Crystal & Symmetry & Functional & V/N [Å³ per atom] \\
\hline
Zr₈Si₃Ge & P422, tetragonal & r2SCAN & 19.6 \\